- bare (0001) face of ruthenium, reaction Ru(tmm)(CO)3 → C7H5O3Ru* + H* (by C-H scission; Ru(tmm)(CO)3 = tricarbonyl(trimethylenemethane)ruthenium) at a full inhibitor layer of iodoethane (bound by EtI → C2H4* + I* + ½ H2; 2.5 per nm²), 1.57 nm² periodic slab, gas held at 10 Pa: transition-state theory on r2SCAN+rVV10 (remark: not checked against measurements; an unconfirmed saddle; with estimated vibrations) log10 of the prefactor of the reaction from the adsorbed state in s⁻¹ at 250 °C 12.5, log10 k_fwd (k_fwd in s⁻¹, adsorbed reactant) at 250 °C 1.1
- bare Cu(111), reaction Hf(NMe2)4 → Hf(NMe2)3* + NMe2* (Hf(NMe2)4 = tetrakis(dimethylamido)hafnium) at a full inhibitor layer of iodoethane (bound by EtI → C2H5* + I*; 2.7 per nm²), 1.48 nm² cell, gas at 10 Pa: transition-state theory on r2SCAN+rVV10 (remark: not checked against measurements; an unconfirmed saddle; the inhibitors move aside, over an unknown barrier; with estimated vibrations) log10 of the prefactor of the reaction from the adsorbed state in s⁻¹ at 250 °C 9.9, log10 k_fwd (k_fwd in s⁻¹, adsorbed reactant) at 250 °C -6.0
- bare TiN(100), reaction Mo(PhEt)2 → Mo(PhEt)* + PhEt* (Mo(PhEt)2 = bis(ethylbenzene)molybdenum) at a full inhibitor layer of aniline (bound by aniline → C6H6N* + ½ H2; 4.5 per nm²), 1.78 nm² cell, gas at 10 Pa: transition-state theory on r2SCAN+rVV10 (remark: not checked against measurements; a surface atom is drawn up, over an unknown barrier; from a constrained structure, not a true saddle; its electronic state is in doubt; with estimated vibrations) log10 of the prefactor of the reaction from the adsorbed state in s⁻¹ at 250 °C 12.8, log10 k_fwd (k_fwd in s⁻¹, adsorbed reactant) at 250 °C -38.1
- Cu2O(100) with 5.6 bridging OH per nm² (a model of copper's native oxide), reaction [C6H6N]* + MoCl5 → Cl* + [C6H6N]MoCl4 at a full inhibitor layer of aniline (bound by aniline + OH* → C6H6N* + H2O; 4.2 per nm²), less one molecule per cell,, 1.43 nm² cell, gas at 10 Pa: transition-state theory on r2SCAN+rVV10 (remark: not checked against measurements; a structure isn't fully relaxed; from a constrained structure, not a true saddle; the adsorbed precursor is ionized, so this holds only at about one per cell; with estimated vibrations) log10 of the prefactor of the reaction from the adsorbed state in s⁻¹ at 400 °C 12.0, log10 k_fwd (k_fwd in s⁻¹, adsorbed reactant) at 400 °C -0.2
- β-Si3N4(0001) with 6.0 OH and 6.0 NH per nm², reaction O-[C3H9Si]* + MoO2Cl2 → O-MoOCl2(O[C3H9Si])* at a full inhibitor layer of (dimethylamino)trimethylsilane (bound by SiMe3(NMe2) + H* → SiC3H9* + C2H7N; 2.0 per nm²), 1.50 nm² cell, gas at 10 Pa: transition-state theory on r2SCAN+rVV10 (remark: not checked against measurements; the slab has a lower form; with estimated vibrations) log10 of the prefactor of the reaction from the adsorbed state in s⁻¹ at 400 °C 12.4, log10 k_fwd (k_fwd in s⁻¹, adsorbed reactant) at 400 °C -5.8
- OH-terminated amorphous HfO2 (6.7 OH nm⁻²), reaction O-[C4H12NSi]* + Hf(NMe2)4 → O-Hf(NMe2)3* + [C4H12NSi]NMe2 (Hf(NMe2)4 = tetrakis(dimethylamido)hafnium) at a full inhibitor layer of bis(dimethylamino)dimethylsilane (bound by SiMe2(NMe2)2 + H* → SiC4H12N* + C2H7N; 1.7 per nm²), less one molecule per cell,, 1.19 nm² periodic slab, gas held at 10 Pa: transition-state theory on r2SCAN+rVV10 (remark: not checked against measurements; from a constrained structure, not a true saddle; one patch of a glass that a learned potential made; with estimated vibrations) log10 of the prefactor of the reaction from the adsorbed state in s⁻¹ at 250 °C 7.5, log10 k_fwd (k_fwd in s⁻¹, adsorbed reactant) at 250 °C -4.5
- OH-terminated amorphous SiO2 (4.1 OH nm⁻²), reaction [C2H3O2]* + Zr(NMe2)4 → NMe2* + [C2H3O2]Zr(NMe2)3 (Zr(NMe2)4 = tetrakis(dimethylamido)zirconium) at a full inhibitor layer of acetic acid (bound by AcOH + OH* → C2H3O2* + H2O; 3.4 per nm²), less one molecule per cell,, 1.45 nm² periodic slab, gas held at 10 Pa: transition-state theory on r2SCAN+rVV10 (remark: not checked against measurements; an unconfirmed saddle; one patch of a glass that a learned potential made; the slab has a lower form; with estimated vibrations) log10 of the prefactor of the reaction from the adsorbed state in s⁻¹ at 250 °C 13.1, log10 k_fwd (k_fwd in s⁻¹, adsorbed reactant) at 250 °C 9.9
- clean RuO2(110), reaction aniline → NHPh* + H* (by N-H scission), 1.18 nm² periodic slab, gas held at 10 Pa: transition-state theory on r2SCAN+rVV10 (remark: this method missed its lab check on sticking probabilities; r2SCAN+rVV10's magnetism here may be an artefact) log10 of the prefactor of the reaction from the adsorbed state in s⁻¹ at 250 °C 12.8, log10 k_fwd (k_fwd in s⁻¹, adsorbed reactant) at 250 °C 10.4
- OH-terminated amorphous Ta2O5 (4.7 OH nm⁻²), reaction BuSH → SBu* + H* (by S-H scission; BuSH = butanethiol), 1.27 nm² periodic slab, gas held at 10 Pa: transition-state theory on r2SCAN+rVV10 (remark: this method missed its lab check on sticking probabilities; one patch of a glass that a learned potential made; the slab has a lower form; with estimated vibrations) log10 of the prefactor of the reaction from the adsorbed state in s⁻¹ at 250 °C 12.3, log10 k_fwd (k_fwd in s⁻¹, adsorbed reactant) at 250 °C 5.5
- OH-terminated amorphous TiO2 (4.1 OH nm⁻²), reaction [C5H6N]* + Ru(tmm)(CO)3 → [C5H6N]Ru(tmm)(CO)2* + CO (Ru(tmm)(CO)3 = tricarbonyl(trimethylenemethane)ruthenium) at a full inhibitor layer of pyridine (bound by pyridine + H* → C5H6N*; 1.4 per nm²), 1.46 nm² periodic slab, gas held at 10 Pa: transition-state theory on r2SCAN+rVV10 (remark: not checked against measurements; from a constrained structure, not a true saddle; one patch of a glass that a learned potential made; the reference layer relaxed to a lower form; with estimated vibrations) log10 of the prefactor of the reaction from the adsorbed state in s⁻¹ at 250 °C 13.4, log10 k_fwd (k_fwd in s⁻¹, adsorbed reactant) at 250 °C -9.8
- bare (110) face of tungsten, reaction MoOCl4 → MoOCl3* + Cl* at a full inhibitor layer of acetylacetone (enol) (bound by Hacac → C5H7O2* + ½ H2; 2.7 per nm²), less one molecule per cell,, 1.48 nm² periodic slab, gas held at 10 Pa: transition-state theory on r2SCAN+rVV10 (remark: not checked against measurements; with estimated vibrations) log10 of the prefactor of the reaction from the adsorbed state in s⁻¹ at 400 °C 13.2, log10 k_fwd (k_fwd in s⁻¹, adsorbed reactant) at 400 °C 5.7
- bare (110) face of molybdenum, reaction Mo(NtBu)2(NMe2)2 → Mo(NtBu)2(NMe2)* + NMe2* (Mo(NtBu)2(NMe2)2 = bis(tert-butylimido)bis(dimethylamido)molybdenum), 1.54 nm² periodic slab, gas held at 10 Pa: transition-state theory on r2SCAN+rVV10 (remark: this method missed its lab check on sticking probabilities; with estimated vibrations) log10 of the prefactor of the reaction from the adsorbed state in s⁻¹ at 250 °C 12.7, log10 k_fwd (k_fwd in s⁻¹, adsorbed reactant) at 250 °C 7.0